Simulation summary

Formula	System	Functional	Remark	Shortest bond length O-Hf [Å]	Longest bond length O-Hf [Å]	Bond length O-Al (to the adsorbate) [Å]
bare monoclinic HfO2(001)	surface O atom (bonded to 2 Hf, and to Al of the adsorbate; 0.1 Å below the adsorbate-free surface's top heavy atom; one of 2 alike) beside intact adsorbed AlCl3, coverage 0.95 per nm²	r2SCAN+rVV10	the surface is metastable, as it has a lower form; at best metastable, as a reacted form is lower	2.10	2.40	1.83